First-principles data

Crystal & System & Functional & Remark & Result \\
\hline
free-standing (-101) slab of monoclinic (P21/c) HfO2 with 8 cation layers & with 1 H2O taken up on each face per 35 Å² cell & r2SCAN on r2SCAN+rVV10 geometries & not checked against measurements; sensitive to the arrangement of H & magnitude of the difference between its faces' vacuum levels 0.01 eV \\
free-standing (011) slab of monoclinic (P21/c) ZrO2 with 8 cation layers & with 3 HCl taken up on each face per 38 Å² cell & r2SCAN+rVV10 & not checked against measurements; sensitive to the arrangement of H & magnitude of the difference between its faces' vacuum levels 0.00 eV; change in ionisation energy from the bare film (from the bulk band edge, mean of both faces) 1.73 eV \\
free-standing (001) slab of monoclinic (P21/c) Hf0.5Zr0.5O2 with 6 cation layers & Hf and Zr in alternate planes, with 2 HF taken up on each face per 27 Å² cell & PBEsol on r2SCAN+rVV10 geometries & not checked against measurements; sensitive to the arrangement of H & magnitude of the difference between its faces' vacuum levels 1.17 eV \\